{"compound": "Sc diffusion along the coincidence interface of Ru(0001) with Ti-terminated TiN(111)", "system": "matched at 16:13 surface cells, rotated by 13.9°, TiN strained by 0.3% and 0.3%", "method": "r2SCAN", "remark": "this method missed its lab check; an idealized interface", "E_seg relative to the most stable bulk Ru site (negative = bound) [eV]": -0.35}
{"compound": "Cl diffusion along the coincidence interface of Ru(0001) with Si-terminated 3C-SiC(111)", "system": "matched at 4:3 surface cells, rotated by 30°, SiC strained by 1.4% and 1.4%", "method": "RPBE", "remark": "the same calculation in r2SCAN missed its lab check; an idealized interface", "E_seg relative to the most stable bulk Ru site (negative = bound) [eV]": -1.83}
{"compound": "Sn at the (20-21)[1-210] symmetric tilt boundary in hexagonal close-packed Ru", "system": "solute coverage 1.39 atoms/nm²", "method": "r2SCAN", "remark": "this method missed its lab check", "segregation energy at the most stable site, relative to the most stable site in bulk Ru (negative = bound) [eV]": -1.01}